First-principles data

Within DFT (r2SCAN), RbIO3 in R3m, #160 is found to have an ε_inf of 3.31, an ε0 − ε∞ of 4.15, a n of 1.82, a birefringence magnitude of 0.133, a reflectance R (hν < Eg) of 0.085 and an electronic part of the polarisability (αel) of 9.74 Å³ per formula unit. Within hybrid DFT (HSE06), CsMgBr3 in P63/mmc, #194 is found to have an ε_inf of 3.00, a n of 1.73, a birefringence magnitude of 0.013, a reflectance R (hν < Eg) of 0.072 and an electronic part of the polarisability (αel) of 15.2 Å³ per formula unit.